Calculated properties

PBEsol gives Ge3Hf3N8 (R3) a theoretical band gap of 1.19 eV.

PBE+D3(BJ) gives chalcopyrite CuTlSe2 (biaxial ε_∥ = +1.5%, (001) plane) a theoretical band gap of 0.00 eV.

LDA gives Ti2AgCu (P4mm) (under +3.38% shear between [001] and [100]) a theoretical band gap of 0.00 eV.

B3LYP predicts that ZnGeN2 (P3m1) (+0.8% axial strain in the [11-20] direction) has a theoretical band gap of 0.69 eV. As measured, unstrained ZnGeN2 (Pna21) has a band gap of 3.4 eV (photoluminescence).

PBEsol gives ZnSe (P6_3/mmc) a theoretical band gap of 0.00 eV. In the lab, ZnSe (cubic (Td)) shows a band gap of 2.82 eV (single crystal, direct).

LDA predicts that Na3NbS4 (P-43m) has a theoretical band gap of 2.79 eV.

PBE0@PBE gives BaI2 (P-3m1) a theoretical band gap of 5.13 eV.

LAK gives In5Sn (C2/m) (+1.5% biaxial strain in the (010) plane) a theoretical band gap of 0.00 eV.

PBE predicts that TaWTiN3 (P-62m) has a theoretical band gap of 0.00 eV.

PBE+rVV10L predicts that TiSiN2O (Cc) has a theoretical band gap of 2.50 eV.

r2SCAN gives rock salt CsF a theoretical band gap of 6.11 eV. In the lab, CsF (Fm-3m) shows a band gap of 9.8 eV (rock salt, mostly low-temperature values).

HSE06 predicts that Ga2InB3N6 (R3) (pressurized to 3 GPa) has a theoretical band gap of 2.92 eV.